Σ57 (871)[-111] symmetric tilt grain boundary in fcc Ir by RPBE (remark: the same calculation in r2SCAN missed its lab check) → grain boundary energy 1.480 J/m²
Σ25(534)[11-2] symmetric tilt GB in fcc Cu by RPBE (remark: the same calculation in r2SCAN missed its lab check) → grain boundary energy 0.715 J/m²
Σ89 (13 3 0)[001] symmetric tilt grain boundary in bcc Mo by r2SCAN meta-GGA (remark: this method missed its lab check) → grain boundary energy 2.102 J/m², excess volume per area 0.24 Å